TM run on AuSn2 (C2/c), Bi substituting for Sn, 1 in 16 (remark: doubtful: it includes the strain energy of another functional's geometry) finished: substitution energy = 0.45 eV
PBEsol run on α-FeBiO3, Re_Fe, 1/8 substitution (remark: doubtful: the moment doesn't fit the electron count, so bands are partly filled on this k-mesh) finished: calculated widest gap near the Fermi level = 0.392 eV, calculated gap between filled and empty levels = 0.000 eV
r2SCAN run on tetragonal TiHf5C6 (P4/mmm, No. 123), V_Hf^0 (site 3 of 3), 48-atom host supercell finished: density of states within about 0.4 eV of the Fermi level = 0.191 states/eV per atom
PET-MAD-S 1.6 (machine-learned potential) run on tetragonal Ca3Sr2Ba (P4/mmm, No. 123) (remark: doubtful: it relaxed to a cell whose proportions differ from the given one's by over 8%) finished: lowest optical phonon at the zone centre (negative if imaginary) = 50.23 cm⁻¹